According to DFT (LDA), cadmium incorporated on the mercury sublattice (next to 4 Te) in Hg<sub>2</sub>SeTe (R3m, rhombohedral) (substituted fraction x = 1/16) (remark: doubtful: it includes the strain energy of another functional's geometry) has a substitution energy of -0.44 eV.